DFT results

With B2GP-PLYP-D3(BJ)//ωB97X-D3(BJ), we obtain for the gas-phase dissociative ionization e⁻ + MoCl4(PMe3) → MoCl3(PMe3)⁺ + Cl + 2 e⁻ (remark: not checked against measurements) a thermochemical threshold energy at 0 K of 9.88 eV. Calculations on the gas-phase electron-impact dissociative ionization SiFI3 + e⁻ → F⁺ + SiI3 + 2e⁻ with ωB97M-V//ωB97X-D3(BJ) (remark: not checked against measurements) yield a thermochemical threshold energy at 0 K of 23.61 eV. Calculations on the gas-phase ion-pair formation e⁻ + SiCl2(OMe) → SiCl(OMe)⁺ + Cl⁻ + e⁻ with CCSD(T)//ωB97X-D3(BJ) (remark: not checked against measurements) yield a thermochemical threshold energy at 0 K of 8.26 eV. With PBE0-D3(BJ)//ωB97X-D3(BJ), we obtain for the gas-phase dissociative electron attachment e⁻ + TiCp(NH2) → TiCp + NH2⁻ (remark: not checked against measurements; a ground state's spin is unsure) a thermochemical threshold energy at 0 K of 3.60 eV.